DFT results

crystal	symmetry	case	functional	remark	result
BaPtZn	P63/mmc	-	r2SCAN+rVV10	-	E_f -0.7 eV/atom
SrGeN2	I-42d	-	r2SCAN meta-GGA	-	cell volume per atom 14 Å^3/atom
crystal of WS2 grown at anion share 0.8 and a temperature of 1100 °C, with tantalum doping of 10^20.65 per cm³	-	-	r2SCAN	-	common logarithm of the number of holes per cubic centimeter 20.65; chemical-potential supersaturation -0.131 eV
delafossite-type NdCuO2	-	-	r2SCAN, with faces that a learned potential relaxed and DFT didn't	-	5 nm particle formation energy from slabs optimized with a machine learning potential rather than DFT -2.309 eV/atom
C1 O4 Sc4 Y1(110) slab	I4/m, tetragonal	-	r2SCAN meta-GGA	-	E_surf 1.4 J m-2
Ge2 Ru5 Ti1 V2(11-20) slab	R3m, rhombohedral	-	RPBE	-	N adsorption energy (RPBE) -1.33 eV
Ba1 H1 Na1 O1	P4/mmm, tetragonal	-	r2SCAN meta-GGA	-	magnetic moment per atom 0.0 Bohr magnetons per atom
Bi5 Cu3 I12	R3, rhombohedral	spin polarization neglected	r2SCAN meta-GGA	-	E_f -0.3 eV/atom
ThCoGa3	I4mm	-	DFT-LDA	-	theoretical density 9.66 g/cm3; DOS(EF) 0.56 per eV per atom
K1 Li4 Nb5 O10	P-6m2, hexagonal	-	r2SCAN meta-GGA	-	magnetic moment per atom 0.0 Bohr magnetons per atom
B5 C1 Ni2 Tb1	Amm2, orthorhombic	-	DFT (PBEsol)	4f moments left out	magnetic moment per atom 0.0 Bohr magnetons per atom
Nb1 Rh3	I4/mmm, tetragonal	-	DFT (PBE)	-	E_f -0.4 eV/atom